Calculated properties

We ran SCAN on MgAl2CGe [P3m1] (+1.2% uniaxial strain along [0001]) and found that its average DOS within approximately ±0.2 eV of the Fermi level is 0.147 states/eV per atom. We ran Tersoff (force field) on Ge4Si [Imma] (+3% biaxial strain in the (001) plane) and found that its mean atomic volume is 22.9 A^3/atom. When gamma-VH2 [Fm-3m] is calculated with PET-OMat-S (machine-learned potential), the aggregate compressional wave velocity V_P is 7.611 km s⁻¹, the transverse acoustic velocity v_T in polycrystalline form is 4.004 km s⁻¹ and the elastic Debye temperature θ_D is 724.4 K. We ran LDA on ordered ZnSe0.75Te0.25 [P3m1] and found that its CBM effective mass is 0.08 mₑ. We ran LDA on In4Ag6AuCu [Cm] and found that its average DOS within approximately ±0.4 eV of the Fermi level is 0.282 states/eV per atom. When In8CdFe [C222] is calculated with SevenNet-l3i5 (machine-learned potential) (remark: doubtful: it relaxed to a cell whose proportions differ from the given one's by over 8%; without LO-TO splitting), the maximum zone-center phonon frequency (no LO-TO splitting) is 158 cm^-1. When ordered FeSe0.5Te0.5 [P4mm] ((001) plane strained biaxially by -3.6%) is calculated with r²SCAN+rVV10, the average DOS within approximately ±0.2 eV of the Fermi level is 0.534 states/eV per atom, the average band velocity magnitude at E_F is 3.491 10⁵ m/s, the spin polarization ratio near the Fermi energy is 56.29 % and the highest spin magnetic moment among all atomic sites is 2.436 Bohr magnetons. We ran PET-OMAD-S (machine-learned potential) on delta-WN and found that its elastic stiffness coefficient c44 is 79.71 GPa. We ran SevenNet-0 (machine-learned potential) on Al5CuNi3Rh [P4mm] and found that its bulk elastic modulus is 157 GPa. When WNbTaC3 [P3m1] is calculated with PET-OMat-S (machine-learned potential) (remark: without LO-TO splitting), the maximum zone-center phonon frequency (no LO-TO splitting) is 634 cm^-1. We ran r²SCAN on PtSn3S8 [R-3m] ((0001) plane strained biaxially by -0.8%) and found that its computed min. direct gap is 1.345 eV. We ran r²SCAN on a two-dimensional (2D) nanosheet of VSSe (biaxially strained in plane by +1%) and found that its magnetic moment per atom is 0.33 μB/atom. We ran PW91 on WTiCN [R3m] and found that its average DOS within approximately ±0.2 eV of the Fermi level is 0.349 states/eV per atom, its average band velocity magnitude at E_F is 5.966 10⁵ m/s, its Hill shear modulus is 167.1 GPa, its Young's modulus E in the Hill approximation is 421.8 GPa, its elastic stiffness coefficient c11 is 530.2 GPa and its elastic stiffness coefficient c12 is 165.4 GPa. We ran GGA-PBEsol on CrRb3Br6 [I4/mmm] (at 8 GPa) and found that its magnetic moment per atom is 0.30 μB/atom. We ran GGA-PBE on CdLi2SiTe4 [I-4] and found that its lattice constant a is 6.463 Å, its length of lattice vector c is 12.15 Å, its crystallographic density D_x is 4.350 g/cm³ and its mean distance to the closest neighbouring atom is 2.647 Å. We ran r²SCAN on GaAlAsP [Pmm2] ((010) plane strained biaxially by +2.4%) and found that its mean atomic volume is 22.3 A^3/atom. We ran GGA-PBEsol on Tl3AsSe2S [Cm] ((001) plane strained biaxially by +1.5%) (remark: doubtful: the gap is so narrow that the bands may be inverted) and found that its harmonic mean of the directional hole effective masses is 0.281 mₑ. When NbBiK2O6 [Pmm2] is calculated with MACE-MPA-0 (machine-learned potential), the wavenumber of the lowest-lying optical phonon at the Brillouin zone centre (negative if imaginary) is -169.3 cm^-1. When GaInNAs [P3m1] (under uniaxial strain of +2% in the [0001] direction) is calculated with PET-MAD-S 1.6 (machine-learned potential), the mean atomic volume is 19.2 A^3/atom. When ordered InSe0.5S0.5 [P-3m1] is calculated with LAK, the CBM effective mass is 0.16 mₑ. We ran GLLB-SC on Cd4SiS6 [Cc] and found that its harmonic mean of the directional hole effective masses is 1.361 mₑ. We ran r²SCAN on VCsBr3 [P6_3/mmc] ((10-10) plane strained biaxially by +4.5%) (remark: not the ground state; without LO-TO splitting) and found that its maximum zone-center phonon frequency (no LO-TO splitting) is 255 cm^-1. We ran optB88-vdW on W3TiS5Se3 [P3m1] (remark: doubtful: it includes the strain energy of another functional's geometry) and found that its formation enthalpy is -0.94 eV/atom. We ran GGA-PBEsol on Mg3P2 [P-3m1] and found that its static relative permittivity is 21.0.